Computed values

Formula & Symmetry & System & Method & Remark & Electron effective mass m* [mₑ] \\
\hline
ordered In0.2Al0.8P0.4As0.6 & #44 & - & DFT-PBEsol & - & 0.34 \\
ZnCN2 & #194 & - & DFT (r2SCAN) & doubtful & 0.49 \\
CaCd2S3 & #12 & - & hybrid DFT (HSE06) & doubtful & 0.41 \\
Cd4Pb3S6Se & R3m & - & DFT (r2SCAN) & - & 0.74 \\
H4Hg2N2BrCl & Pmm2 & - & hybrid DFT (HSE06) & - & 0.48 \\
C14H18Br2At2N2 & P-1 & +1.5% uniaxial strain along [100], other dimensions held & hybrid DFT (HSE06) & doubtful & 2.80 \\
SrCu2O2 & #141 & (100) biaxial strain, ε∥ = +2%, ε⊥ = 0 & hybrid DFT (HSE06) & - & 1.14 \\
SrSn2Te3 & #164 & - & DFT-PBEsol & - & 0.16 \\
ordered SrSe0.25Te0.75 & #65 & uniaxially strained by -2.4% along [100] & BLYP+D3 & doubtful & 0.33 \\
MgC2 & #136 & (100) biaxial strain, ε∥ = +3%, ε⊥ = 0 & hybrid DFT (HSE06) & - & 0.44 \\
ZrMo2Se8 & #164 & - & DFT (LDA) & doubtful: the gap is so narrow that the bands may be inverted & 0.76 \\
CoI3 & C2/m & +0.8% uniaxial strain along [010] & DFT (LDA) & doubtful & 0.96 \\